Simulation summary

Compound	Space group	System	Theory	Remark	Activation energy for diffusion in the basal plane (formation + migration), stoichiometric crystal at 300 °C [eV]	Defect formation energy plus migration barrier along the c axis, stoichiometric crystal at 300 °C [eV]
WSi2	I4/mmm	Si vacancy	RPBE	the same calculation in r2SCAN missed its lab check on diffusion in compounds; may not be converged with the cell's size	2.34	2.84